Simulation summary

* hexagonal MnFeAl (space group P6_3/mmc), (10-12)-oriented surface: r²SCAN vacuum work function 4.3 eV
* hexagonal LaCoNiIr3 (space group P-6m2), (11-22)-oriented surface: r²SCAN vacuum work function 4.2 eV